First-principles data

At the optB86b-vdW level, bilayer PtS₂ (antiparallel, AbC AcB stacking) (under a normal load of 1 GPa, stacking sequence read from the bottom, uppercase = anion) (remark: not checked against measurements) shows an electrostatic potential jump from the vacuum below to the vacuum above of 121.3 mV, a wavenumber of the rigid-layer shear mode of 23.2 cm^-1, a wavenumber of the rigid-layer breathing mode of 36.4 cm^-1 and an average electrostatic potential at the top-layer atoms relative to the bottom-layer atoms of 112.1 mV.

According to r²SCAN, antipolar orthorhombic (Pbca) Hf0.5Zr0.5O2 with Y on 6.25% of the cation sites and compensating vacancies on 1.56% of the O sites (clamped to the polar phase's (111) plane at +3% biaxial strain, in its own lowest orientation, one quasi-random Hf15Zr15Y2O63 cell) (remark: not checked against measurements) has an energy relative to the polar orthorhombic Pca2_1 film of 1.0 meV per formula unit.